Computed values

When Ti$_{2}$Ru$_{6}$B (Fm$\bar{3}$m, no. 225) is calculated with rVV10, the average volume per atom is 14 Å³/atom.

When YScF6 (Fm-3m) is calculated with r²SCAN, the average volume per atom is 18 Å³/atom.

When Sr$_{2}$RhAl (R3m, no. 160) is calculated with r²SCAN, the average volume per atom is 33 Å³/atom.

When Ag$_{2}$HgGeS$_{4}$ (I$\bar{4}$2m, no. 121) is calculated with GGA-PBEsol, the average volume per atom is 22 Å³/atom.

When Al$_{3}$NPAs (P3m1, no. 156) is calculated with r²SCAN0, the average volume per atom is 17 Å³/atom.

When Si$_{3}$GeSn$_{2}$ (P3m1, no. 156) (-0.75% biaxial strain in the (0001) plane) is calculated with r²SCAN, the average volume per atom is 25 Å³/atom.

When CaInGe (C2/m, no. 12) is calculated with SevenNet-0 (machine-learned potential), the average volume per atom is 25 Å³/atom.

We ran PET-MAD-S 1.6 (machine-learned potential) on Cs$_{2}$Sn$_{2}$BrCl$_{5}$ (Cm, no. 8) and found that its average volume per atom is 34 Å³/atom.